DFT results

Na2NiMn4Cl13 (space group C2/m); r2SCAN+U (remark: the magnetic order is undecided); maximum local magnetic moment 4.41 μB; Js 0.52 T; magnetic energy difference ΔE = E_other − EFM (lowest-energy other order) 0.0 meV per magnetic atom